| Compound | System | Method | Remark | Result |
|---|---|---|---|---|
| Cu + As system (two neutral atoms in free space) | lowest potential curve found, separated-atom asymptote set to zero | scalar-relativistic r2SCAN | not checked against measurements | interaction energy ΔE_int at 2 Å -2.137 eV |
| an isolated pair of neutral P and Cd atoms | lowest electronic state found, relative to the separate atoms | scalar-relativistic ωB97M-V | not checked against measurements | interaction energy ΔE_int at 1.2 Å 45.96 eV; interaction energy ΔE_int at 1.3 Å 30.52 eV; interaction energy ΔE_int at 1.4 Å 20.36 eV; interaction energy ΔE_int at 1.5 Å 13.51 eV; interaction energy ΔE_int at 1.6 Å 8.835 eV; interaction energy ΔE_int at 1.8 Å 3.499 eV |
| C + Lu system (two neutral atoms in free space) | lowest potential curve found, separated-atom asymptote set to zero | scalar-relativistic Hartree-Fock | not checked against measurements | interaction energy ΔE_int at 0.2 Å 6865.2 eV; interaction energy ΔE_int at 0.25 Å 4159.6 eV; interaction energy ΔE_int at 0.3 Å 2704.6 eV; interaction energy ΔE_int at 0.35 Å 1827.2 eV; interaction energy ΔE_int at 0.4 Å 1263.7 eV; interaction energy ΔE_int at 0.45 Å 895.2 eV |
| B + Fe system (two neutral atoms in free space) | lowest potential curve found, separated-atom asymptote set to zero | scalar-relativistic ωB97M-V | not checked against measurements | interaction energy ΔE_int at 0.8 Å 48.95 eV; interaction energy ΔE_int at 0.9 Å 26.98 eV; interaction energy ΔE_int at 1 Å 14.56 eV; interaction energy ΔE_int at 1.1 Å 7.451 eV; interaction energy ΔE_int at 1.2 Å 3.305 eV; interaction energy ΔE_int at 1.3 Å 0.922 eV |
| an isolated pair of neutral N and Rb atoms | lowest electronic state found, relative to the separate atoms | scalar-relativistic Hartree-Fock | not checked against measurements | interaction energy ΔE_int at 1.6 Å 6.126 eV; interaction energy ΔE_int at 1.8 Å 3.684 eV; interaction energy ΔE_int at 2 Å 1.848 eV; interaction energy ΔE_int at 2.2 Å 0.966 eV |
| Kr + Cs system (two neutral atoms in free space) | lowest potential curve found, separated-atom asymptote set to zero | scalar-relativistic LDA | not checked against measurements | interaction energy ΔE_int at 0.3 Å 11401.9 eV; interaction energy ΔE_int at 0.35 Å 7779.7 eV; interaction energy ΔE_int at 0.4 Å 5344.9 eV; interaction energy ΔE_int at 0.45 Å 3795.4 eV; interaction energy ΔE_int at 0.5 Å 2798.1 eV; interaction energy ΔE_int at 0.6 Å 1631.9 eV |
| Mg + Nb system (two neutral atoms in free space) | lowest potential curve found, separated-atom asymptote set to zero | scalar-relativistic CCSD(T) | not checked against measurements | interaction energy ΔE_int at 0.9 Å 142.0 eV; interaction energy ΔE_int at 1 Å 97.54 eV; interaction energy ΔE_int at 1.1 Å 66.18 eV; interaction energy ΔE_int at 1.2 Å 44.52 eV; interaction energy ΔE_int at 1.3 Å 29.95 eV; interaction energy ΔE_int at 1.4 Å 20.33 eV |
| Cl + Os system (two neutral atoms in free space) | lowest potential curve found, separated-atom asymptote set to zero | scalar-relativistic ωB97M-V | not checked against measurements | interaction energy ΔE_int at 0.7 Å 575.6 eV; interaction energy ΔE_int at 0.8 Å 348.2 eV; interaction energy ΔE_int at 0.9 Å 212.5 eV |
| Kr + Pb system (two neutral atoms in free space) | lowest potential curve found, separated-atom asymptote set to zero | scalar-relativistic r2SCAN | not checked against measurements; lacks spin-orbit coupling, which matters here | interaction energy ΔE_int at 1.1 Å 177.0 eV; interaction energy ΔE_int at 1.2 Å 118.7 eV; interaction energy ΔE_int at 1.3 Å 81.09 eV; interaction energy ΔE_int at 1.4 Å 56.07 eV; interaction energy ΔE_int at 1.5 Å 39.04 eV; interaction energy ΔE_int at 1.6 Å 27.29 eV |
| Ni + Kr system (two neutral atoms in free space) | lowest potential curve found, separated-atom asymptote set to zero | scalar-relativistic r2SCAN | not checked against measurements | interaction energy ΔE_int at 0.6 Å 903.4 eV; interaction energy ΔE_int at 0.7 Å 528.1 eV; interaction energy ΔE_int at 0.8 Å 299.0 eV; interaction energy ΔE_int at 0.9 Å 173.2 eV; interaction energy ΔE_int at 1 Å 104.2 eV; interaction energy ΔE_int at 1.1 Å 64.53 eV |
| He + Ru system (two neutral atoms in free space) | lowest potential curve found, separated-atom asymptote set to zero | scalar-relativistic Hartree-Fock | not checked against measurements | interaction energy ΔE_int at 0.07 Å 10366.1 eV; interaction energy ΔE_int at 0.1 Å 6037.5 eV; interaction energy ΔE_int at 0.125 Å 4170.3 eV; interaction energy ΔE_int at 0.15 Å 3020.9 eV; interaction energy ΔE_int at 0.2 Å 1768.9 eV; interaction energy ΔE_int at 0.25 Å 1151.0 eV |
| an isolated pair of neutral Si and Ga atoms | lowest electronic state found, relative to the separate atoms | scalar-relativistic MP2 | not checked against measurements | interaction energy ΔE_int at 2 Å -1.471 eV; interaction energy ΔE_int at 2.2 Å -2.249 eV |
| As + Te system (two neutral atoms in free space) | lowest potential curve found, separated-atom asymptote set to zero | scalar-relativistic LDA | not checked against measurements; the basis may hold a barely bound electron too tightly | interaction energy ΔE_int at 0.4 Å 4857.3 eV |
| Hg + Tl system (two neutral atoms in free space) | lowest potential curve found, separated-atom asymptote set to zero | scalar-relativistic Hartree-Fock | not checked against measurements; lacks spin-orbit coupling, which matters here | interaction energy ΔE_int at 2 Å 7.157 eV; interaction energy ΔE_int at 2.2 Å 3.334 eV; interaction energy ΔE_int at 2.4 Å 1.589 eV; interaction energy ΔE_int at 2.6 Å 0.773 eV; interaction energy ΔE_int at 2.8 Å 0.382 eV |
| an isolated pair of neutral Ag and La atoms | lowest electronic state found, relative to the separate atoms | scalar-relativistic LDA | not checked against measurements | interaction energy ΔE_int at 0.35 Å 9542.5 eV; interaction energy ΔE_int at 0.4 Å 6646.3 eV; interaction energy ΔE_int at 0.45 Å 4776.5 eV; interaction energy ΔE_int at 0.5 Å 3510.5 eV; interaction energy ΔE_int at 0.6 Å 1944.8 eV; interaction energy ΔE_int at 0.7 Å 1128.0 eV |
| H + V system (two neutral atoms in free space) | lowest potential curve found, separated-atom asymptote set to zero | scalar-relativistic CCSD(T) | not checked against measurements | interaction energy ΔE_int at 0.25 Å 380.6 eV; interaction energy ΔE_int at 0.3 Å 258.8 eV; interaction energy ΔE_int at 0.35 Å 179.6 eV; interaction energy ΔE_int at 0.4 Å 126.9 eV; interaction energy ΔE_int at 0.45 Å 91.02 eV; interaction energy ΔE_int at 0.5 Å 66.48 eV |
| O + Ga system (two neutral atoms in free space) | lowest potential curve found, separated-atom asymptote set to zero | scalar-relativistic ωB97M-V | not checked against measurements | interaction energy ΔE_int at 1.5 Å -3.314 eV |
| Ne + Kr system (two neutral atoms in free space) | lowest potential curve found, separated-atom asymptote set to zero | scalar-relativistic CCSD(T) | the same calculation in r2SCAN missed its lab check on noble gases' repulsion below 80 eV | interaction energy ΔE_int at 0.45 Å 1010.0 eV; interaction energy ΔE_int at 0.5 Å 756.4 eV; interaction energy ΔE_int at 0.6 Å 446.3 eV; interaction energy ΔE_int at 0.7 Å 264.8 eV; interaction energy ΔE_int at 0.8 Å 159.0 eV; interaction energy ΔE_int at 0.9 Å 99.06 eV |
| Mg + K system (two neutral atoms in free space) | lowest potential curve found, separated-atom asymptote set to zero | scalar-relativistic ωB97M-V | not checked against measurements | interaction energy ΔE_int at 1.5 Å 13.43 eV; interaction energy ΔE_int at 1.6 Å 10.07 eV; interaction energy ΔE_int at 1.8 Å 6.116 eV; interaction energy ΔE_int at 2 Å 4.010 eV; interaction energy ΔE_int at 2.2 Å 2.684 eV; interaction energy ΔE_int at 2.4 Å 1.733 eV |
| Li + Sb system (two neutral atoms in free space) | lowest potential curve found, separated-atom asymptote set to zero | scalar-relativistic r2SCAN | not checked against measurements | interaction energy ΔE_int at 0.35 Å 893.9 eV; interaction energy ΔE_int at 0.4 Å 637.5 eV; interaction energy ΔE_int at 0.45 Å 470.8 eV; interaction energy ΔE_int at 0.5 Å 358.0 eV; interaction energy ΔE_int at 0.6 Å 217.3 eV; interaction energy ΔE_int at 0.7 Å 134.2 eV |
| Si + Re system (two neutral atoms in free space) | lowest potential curve found, separated-atom asymptote set to zero | scalar-relativistic ωB97M-V | not checked against measurements | interaction energy ΔE_int at 0.6 Å 816.5 eV; interaction energy ΔE_int at 0.7 Å 481.8 eV; interaction energy ΔE_int at 0.8 Å 298.1 eV |
| an isolated pair of neutral F and Mo atoms | lowest electronic state found, relative to the separate atoms | scalar-relativistic ωB97M-V | not checked against measurements | interaction energy ΔE_int at 0.2 Å 7220.7 eV; interaction energy ΔE_int at 0.25 Å 4512.6 eV; interaction energy ΔE_int at 0.3 Å 2941.8 eV; interaction energy ΔE_int at 0.35 Å 1999.3 eV; interaction energy ΔE_int at 0.4 Å 1413.0 eV; interaction energy ΔE_int at 0.45 Å 1031.3 eV |
| Zr + Re system (two neutral atoms in free space) | lowest potential curve found, separated-atom asymptote set to zero | scalar-relativistic CCSD(T) | not checked against measurements; lacks spin-orbit coupling, which matters here; less sure, as one determinant describes the pair poorly | interaction energy ΔE_int at 2 Å -2.765 eV |
| Y + Cd system (two neutral atoms in free space) | lowest potential curve found, separated-atom asymptote set to zero | scalar-relativistic Hartree-Fock | not checked against measurements | interaction energy ΔE_int at 0.7 Å 944.0 eV; interaction energy ΔE_int at 0.8 Å 566.9 eV; interaction energy ΔE_int at 0.9 Å 344.6 eV; interaction energy ΔE_int at 1 Å 216.9 eV; interaction energy ΔE_int at 1.1 Å 141.4 eV; interaction energy ΔE_int at 1.2 Å 94.77 eV |